DFT results

At the rev-vdW-DF2 level, the reaction PtF6* → PtF5* + F* on Si-terminated PtSi(011) (axes b < a < c) precovered with 5.1 F per nm² (supercell area of 1.58 nm²) (remark: the barrier may be too high, as the path starts above the reactants' lowest state; the surface itself rearranges; the layer rearranges into a higher form than its reference, and a lower one may exist; a lower path, on which other bonds change too, may exist; further bonds break past the saddle) shows a length of the breaking Pt-F bond in the transition state of 2.50 Å, an imaginary frequency of the transition state (magnitude, rigid slab) of 36 cm-1, a net Bader charge of the adsorbate at the transition state of -1.92 e and an E_ZPE(TS) − E_ZPE(IS) of -0.04 eV.